- Sc₂Pt–indium arsenide (100) interface: r²SCAN with HSE06 band edges (remark: this method failed its lab check) Schottky barrier Φn -0.55 eV, Schottky barrier Φp 0.80 eV